B1 HfC by rVV10 → elastic stiffness c33 495 GPa, elastic stiffness c44 166 GPa, elastic stiffness c66 166 GPa [expt.: C44 = 180 GPa (B1 NaCl, 298 K)]
cubic Laves phase HfV2 by optB88-vdW → elastic stiffness c33 156 GPa, elastic stiffness c44 2.2 GPa, elastic stiffness c66 2.2 GPa [expt.: C44 = 17 GPa (Laves C15, 200 K)]
MnP-type NiSi (Pnma) by r²SCANh → elastic stiffness c33 263 GPa, elastic stiffness c44 133 GPa, elastic stiffness c66 148 GPa
cubic Mg2Ge by PBE0 → elastic stiffness c33 121 GPa, elastic stiffness c44 47.4 GPa, elastic stiffness c66 47.4 GPa [expt.: C44 = 46.5 GPa]
rock-salt YbSe by PBEsol → elastic stiffness c33 160 GPa, elastic stiffness c44 30.7 GPa, elastic stiffness c66 30.7 GPa
cubic CaB6 (calcium boride) (Pm-3m, #221) by MS2 → elastic stiffness c33 465 GPa, elastic stiffness c44 43.0 GPa, elastic stiffness c66 43.0 GPa
aluminate sodalite Ca4Al6WO16 (I-43m, #217) by rev-vdW-DF2 → elastic stiffness c33 108 GPa, elastic stiffness c44 52.0 GPa, elastic stiffness c66 52.0 GPa
rock-salt NbC (Fm-3m) by revPBE+D3 → elastic stiffness c33 749 GPa, elastic stiffness c44 177 GPa, elastic stiffness c66 177 GPa [expt.: C44 = 150 GPa (rock salt, single crystal)]